Crystal, Theory, Minimum interfacial distance [Å], Potential step due to the interface dipole [eV]
Ni3N (0001)/SrNiF6 (11-20), r²SCAN+rVV10, 1.87, -2.16
Zr3Te (110)/Mg2GeO4 (110), r²SCAN+rVV10, 2.13, -0.61